formula; system; functional; remark; result
HfO₂(001) (monoclinic, clean surface); "surface Hf atom (bonded to 6 O; 0.8 Å below the adsorbate-free surface's top heavy atom) beside intact adsorbed pyridine, coverage 0.95 per nm²"; r2SCAN ΔSCF on r2SCAN+rVV10 geometries; "its lab check passed, but had no case like this; the surface is metastable, as it has a lower form; a bond of the surface opens; less sure for a transition metal in a compound"; "Hf 4f7/2 core-level shift with respect to the substrate line -0.20 eV; initial-state contribution to the substrate-referenced hafnium 4f7/2 binding-energy shift -0.34 eV; core-hole screening contribution to the Hf 4f7/2 BE shift relative to the substrate signal 0.14 eV"
α-cristobalite SiO₂(101) surface with 4.9 single silanol groups per nm²; "Hf atom (in AlCl3HHfO2; bonded to O and 3 Cl, and to O of the surface) of the adsorbed product of the step Al-O-H* + HfCl4 → Al-O-HfCl3* + HCl (earlier: AlMe3 monomer binds at O-H and loses Me as CH4, then H2O replaces the grafted group's Me with OH, releasing CH4 (twice)), coverage 0.61 per nm²"; PBEsol ΔSCF on r2SCAN+rVV10 geometries; "not checked against measurements; the product may have lower forms; less sure for a transition metal in a compound"; hafnium 4f7/2 core-electron binding energy shift (ΔCEBE) from Hf bonded to 4 Cl in gaseous HfCl₄ -1.39 eV